Simulation summary

formula; symmetry; case; method; remark; result
cyclo-CH2CH2CH2CH2CH2CH adsorbed on W(110); -; -; RPBE//rev-vdW-DF2; the same calculation in rev-vdW-DF2 missed its lab check; energy of formation from CH4(g) and H2(g) 5.49 eV
interstitial O near the interface of amorphous SiO2 on amorphous InGaZnO4; -; 1.7 Å into the amorphous InGaZnO4 from interface 2, bonded to 1 O at charge +2, bonded to 1 Ga + 1 In + 1 Zn at charge -2; HSE06; "one site in one model; this method missed its lab check"; isotropic 17O hyperfine splitting constant of the atom bearing the most spin density, in the +1 charge state -43.3 MHz
the reaction SiCl2F2* → SiCl2F* + F* on Ru/Si-terminated CsCl-type RuSi(110); -; -; optB88-vdW//rev-vdW-DF2; not checked against measurements; surface reaction energy ΔE, each adsorbate in its own cell -0.64 eV
cubic BAs; F-43m; C_{B}, charge state q = 0, spin S = 1/2, defect density 1×10²⁰ cm⁻³; r²SCAN + T-matrix and Boltzmann transport; "this method missed its lab check; leaves out scattering by the defect's spin or reorientation; rough, as its electronic state depends on the k-points; sensitive to a small gap between the defect's levels"; "k_L (T = 200 K) 299 W m⁻¹ K⁻¹; k_L (T = 400 K) 191 W m⁻¹ K⁻¹; k_L (T = 600 K) 149 W m⁻¹ K⁻¹"
zinc-blende GaAs; F-43m; Pd_{Ga}, N_defect = 1e20 cm^-3, charge state -1, free-carrier scattering omitted; HSE06 (partly with r²SCAN force constants) + T-matrix and Boltzmann transport; "the same calculation in r2SCAN missed its lab check on dopants that give free carriers; the defect's scattering is probably a little low; rough, as its electronic state depends on the k-points; rough, as an atom is too loosely held to be harmonic; the force constants are rough"; "k_L (T = 200 K) 26.4 W m⁻¹ K⁻¹; k_L (T = 400 K) 16.7 W m⁻¹ K⁻¹; k_L (T = 600 K) 12.3 W m⁻¹ K⁻¹"
polar orthorhombic (space group No. 29) Hf0.5Zr0.5O2 with Sc on 6.25% of cation sites, compensating V_O on 1.56% and uncompensated V_O on 3.12% of O sites; -; zero pressure, single Hf15Zr15Sc2O61 SQS realization, uniform (no nucleation or domain walls) switching via Pbcm with through-plane O displacement past the cations; r²SCAN+rVV10; -; "mean anion displacement relative to the cations 0.719 Å; effective charge per anion over the polarization reversal path -2.02 e"
gas-phase reaction SeMe(NHMe) → SeMe + NHMe; -; -; a collision-limit estimate on ωB97M-V//PBE0-D3(BJ); not checked against measurements; "common logarithm of an upper bound on the high-pressure-limit rate constant in s⁻¹ at 200 °C -5.4; common logarithm of an upper bound on the high-pressure-limit rate constant in s⁻¹ at 300 °C -1.3; common logarithm of an upper bound on the high-pressure-limit rate constant in s⁻¹ at 400 °C 1.6"
Ir(111) + 1.3 F/nm² (adsorbed on the bare surface); -; simulation cell with a 0.76 nm² cross-section parallel to the surface; r²SCAN+rVV10; from a provisional projection; "mean ICOHP of the intact Ir–Ir back bonds before modification, for surface Ir bonded to 1 F of the added atoms -1.53 eV; post-modification mean ICOHP of surviving Ir-Ir back bonds at surface Ir bonded to 1 added F -1.44 eV"
dissociative electron ionisation of an isolated C2F3 molecule into CF2⁺, neutral CF and 2 outgoing electrons; -; parent molecule: trifluorovinyl radical; B2GP-PLYP-D3(BJ)//ωB97X-D3(BJ); not checked against measurements; thermodynamic threshold (T = 0 K) 14.05 eV
SiCl2I* → SiCl2* + I* step on the Si-terminated RhSi(011) slab (MnP prototype, axes b < a < c); -; -; r²SCAN+rVV10//rev-vdW-DF2; the same calculation in rev-vdW-DF2 missed its lab check; E_TS − E_IS, with the adsorbed reactant as initial state 0.03 eV
Ti(N(CH3)2)4 + SiH4 → Ti(N(CH3)2)3(SiH3) + HN(CH3)2 (silylation, gas phase); -; -; ωB97X-D3(BJ); -; "Δ‡S at 298 K and 1 bar (singlet PES, referenced to separated reactants) -149.3 J/(mol K); change in zero-point energy on going from the free reactants to the singlet transition state 11.6 kJ mol⁻¹"
Ti at the Σ5 (210)[001] symmetric tilt grain boundary of Cu (fcc); -; taking the place of copper atoms, 1.17 solute atoms per square nanometre; LAK + Landauer transport; "the same calculation in r2SCAN missed its lab check on pure metals' clean boundaries; the solute changed the boundary's structure; may not be converged"; "additional specific resistance due to the solute 0.157 fΩ m²; ASR (area-specific resistance) 0.302 fΩ m²; mean electron reflection probability 25.9 %; area-normalised Landauer conductance, G/A 0.8558 ×10¹⁵ S/m²"
gaseous PbCl2; -; name: lead dichloride; binary-encounter-Bethe (BEB) theory on Hartree-Fock orbitals with an ωB97M-V threshold; "not checked against measurements; too low, as an outer core shell is left out"; "electron-impact total ionization cross section (TICS) at 12 eV 0.286 Å²; electron-impact total ionization cross section (TICS) at 15 eV 2.04 Å²; electron-impact total ionization cross section (TICS) at 20 eV 4.78 Å²; electron-impact total ionization cross section (TICS) at 30 eV 8.08 Å²; electron-impact total ionization cross section (TICS) at 50 eV 10.3 Å²; electron-impact total ionization cross section (TICS) at 70 eV 10.5 Å²"
otherwise hydrogen-terminated silicon (001)-(2×1) with one carbon atom in the nearest equivalent top site not bonded to the reaction site; -; reaction Cl* + H* → HCl(g) (recombinative desorption) at neighbouring atoms of two dimers in one row (Si-Cl and Si-H), cell cross-section 2.36 nm² parallel to the surface; r²SCAN+rVV10; -; "ZPVE correction to the activation barrier -0.09 eV; difference in zero-point energy between the separated products and the reactant state (products minus reactant) -0.08 eV"
bond-breaking attack by water, assisted by H2NCH2CH2NH2, on the Si–O bond of the low-k SiOCH model cluster Si(CH3)(OH)2–OSiH3 in the aqueous phase; -; associative attack at 1 molar etchant, with 3 more water molecules included explicitly; ωB97M-V/C-PCM//B3LYP-D4; this method missed its lab check; "reactant-complex free energy at 25 °C, referenced to the free reactants 4.4 kJ mol⁻¹; Gibbs free energy of the first transition state (Si-O bond formation and 2 H transfers) relative to the separated reactants at 25 °C 54.7 kJ mol⁻¹; G(adduct intermediate) − G(separated reactants) at 25 °C 46.5 kJ mol⁻¹; Gibbs free energy of TS2 (Si–O bond cleavage) relative to the separated reactants at 25 °C 61.2 kJ mol⁻¹; G(product complex) − G(separated reactants) at 25 °C 12.0 kJ mol⁻¹"
silicon (100)-(2×1) with a single fluorine on each dimer atom; -; etch step (*Si)2(*SiF)Si• + PF5(g) → (*Si)2(*SiF)SiF + PF4(g) (the dangling bond taking F from PF5), simulation cell with a 1.18 nm² cross-section parallel to the surface; HSE06-D3(BJ)//r²SCAN+rVV10; not checked against measurements; E_rxn, isolated reactants to isolated products -0.05 eV